clean amorphous InGaZnO4, surface Ga atom (bonded to 3 O, and to Cl of the adsorbate; 1.1 Å below the adsorbate-free surface's top heavy atom) beside reacted SiHCl3 (split into Cl2HSi (on O and Zn) and Cl (on Ga)), coverage 0.86 per nm²; HSE06 ΔSCF on r2SCAN+rVV10 geometries (remark: its lab check passed, but had no case like this; one small patch, and a learned potential made the glass; other products may be lower); Ga 2p3/2 chemical shift referenced to the substrate's own Ga 2p3/2 line: 0.69 eV